DFT results

A Mg-on-Si substitution in 4H-silicon carbide (4H, q = 0, point group C3v) was studied in HSE06 at r2SCAN's lattice, where its mean Mg–C distance over 4 neighbors of the defect Mg atom in a 96-site cell with one k-point equals 2.109 Å.